First-principles data

compound	symmetry	system	functional	remark	vacuum work function [eV]
NbCrN	P4/nmm	(100) surface, 4.5 Å film	DFT (PBE)	doubtful	4.1
CaNi2Si2	I4/mmm	(100) face, slab thickness = 6.0 Å	DFT (PBE)	-	3.9
TaV	Cmmm	(100) face, slab thickness = 9.7 Å	DFT (PBE)	-	3.7
Cu2HfP2	P-3m1	(0001) face, slab thickness = 12.2 Å	DFT (PBEsol)	-	4.6
Fe2Ni3	Immm	(001) face, slab thickness = 6.3 Å	DFT (PBE)	-	4.5
WTiO4	Cmmm	(010) face, slab thickness = 10.3 Å	r2SCAN meta-GGA	-	4.6
L12 AuCu3	Pm-3m	(111) surface, 4.3 Å film	DFT (PBE)	-	4.6
Zr3Al	-	(0001) film, ≈10 Å thick, Zr → Na substitution at the outermost Zr sites	optB88-vdW	-	3.4
HfTi2N2O	I4mm	(110) face, slab thickness = 6.5 Å	DFT-LDA	-	2.7
AuPb2Sn2	Aea2	(100) face, slab thickness = 10.4 Å	DFT (PBE)	-	4.0
NbMoCr2N2	P4mm	(110) face, slab thickness = 6.4 Å	DFT (PBEsol)	doubtful	4.1
CrPSe4	C2/m	sheet, 2-layer slab	DFT-LDA	-	5.3
HfMoN2	P-6m2	(11-20) face, slab thickness = 7.4 Å	DFT-LDA	-	3.9
TiMoRe2	Fm-3m	(110) face, slab thickness = 8.8 Å	DFT (PBE)	-	4.7
NbP	I41md	(110) surface, 5.9 Å film	r2SCAN meta-GGA	-	3.8
KBiS2	R-3m	(10-10) surface, 6.0 Å film	r2SCAN meta-GGA	-	2.9
L11 PtCu	R-3m	(11-20) surface, 4.1 Å film	DFT-LDA	-	5.2
Hf2Au	I4/mmm	(001) face, slab thickness = 5.9 Å	DFT (PBE)	-	3.9
WGeSi	-	(100) film, ≈8 Å thick, Ge → C substitution at the outermost Ge sites	DFT (PBE)	-	4.8
C16 Zr2Fe	-	(101) face, slab thickness = 6.3 Å	r2SCAN meta-GGA	-	3.8
SrScSi4	I-4m2	(100) face, slab thickness = 6.3 Å	DFT-LDA	-	3.4
TaVC2	R-3m	(11-20) face, slab thickness = 4.6 Å	DFT (PBE)	-	4.2
Nb2AlC MAX phase	P6_3/mmc	(10-10) face, slab thickness = 8.0 Å	DFT (PBEsol)	-	4.2
indium monotelluride-II	-	(001) face, slab thickness = 6.3 Å	rVV10	-	4.6